DFT results

Task: estimate the r2SCAN result for Nb6O in Pmma.
Answer: theoretical electronic band gap 0.00 eV

Q: What does r2SCAN give for the (0001) surface of KB4CN3 in P-6m2 (remark: perhaps lowered by a distortion)?
A: The E_surf is 0.57 J/m2.

Q: What does r2SCAN+rVV10 give for Ir2La4Te in R-3m?
A: The magnetization M is 0.00 μ_B/atom.

Q: What does the study of a defect in DD-RSH-CAM (with r2SCAN's lattice and size correction) give for O vacancy in MgHfO3 in R-3?
A: The DD-RSH-CAM donor ionisation energy E_CBM − E_D of the anion vacancy is 2.87 eV, the defect acceptor ionization energy E_A − E_V from DD-RSH-CAM is 7.11 eV and the depth of the deepest CTL from the closest band edge (DD-RSH-CAM functional) is 3.76 eV.